When the reaction AlCl3* → Al vacancy + AlCl3(g) at a top Al atom (originally bonded to 5 F) on α-AlF3(01-12) at its fivefold site (1.92 nm² cell) is calculated with RPBE//r²SCAN+rVV10 (remark: not checked against measurements; a state may be metastable), the E_des of the etch product is 1.27 eV.